DFT results

crystal & symmetry & method & remark & hole eff. mass (directional harmonic avg.) [m₀] & polycrystalline shear modulus in the Voigt-Reuss-Hill approximation [GPa] & isotropic Young's modulus in the Voigt–Reuss–Hill (VRH) scheme [GPa] & highest Γ-point phonon frequency of the simulation cell [cm^-1] & mixing energy relative to Cs$_{3}$AuC$_{4}$N$_{4}$ and Rb$_{3}$AuC$_{4}$N$_{4}$ in the R3c structure [meV atom⁻¹] & Poisson's ratio (Voigt–Reuss–Hill average) \\
\hline
CsRb$_{2}$AuC$_{4}$N$_{4}$ & #9 & DFT-PBEsol & doubtful: the cell isn't fully relaxed & 6.923 & 4.81 & 13.04 & 2093 & 1.273 & 0.356 \\